Computed values

## CaIrPtAl2 (P4/nmm)
r2SCAN meta-GGA results
modulus of the iridium nuclear quadrupole coupling e²Qq/h: 607 MHz
highest nuclear quadrupole resonance frequency of iridium: 303 MHz
electric field gradient Vzz at Pt: -5.13 ×10²¹ V/m²
electric field gradient asymmetry η at the platinum nucleus: 0.00

## Li6OsO6 (R-3)
r2SCAN meta-GGA results
modulus of the osmium nuclear quadrupole coupling e²Qq/h: 392 MHz
highest nuclear quadrupole resonance frequency of osmium: 197 MHz